a-InGaO (In:Ga = 1:5), O atom (bonded to 3 Ga; 3.64 Å from the defect) at interstitial H (charge +1; as a hydroxyl; nearest metals Ga at 2.3 Å, Ga at 2.5 Å, Ga at 2.6 Å, Ga at 3.0 Å and Ga at 3.2 Å) | HSE06 on r²SCAN geometries (remark: such values missed their lab check; a learned potential made the glass) | ¹⁷O quadrupole coupling constant (C_Q): 6.29 MHz